DFT results

formula  space group  case  functional  mean nearest-neighbour distance [Å]  ⟨d⟩ from the Ba site to its 7 NNs [Å]
Ba2 O3 Zn1  Immm  using the Sr$_{2}$ZnO$_{3}$ cell parameters  HSE06  2.175  2.629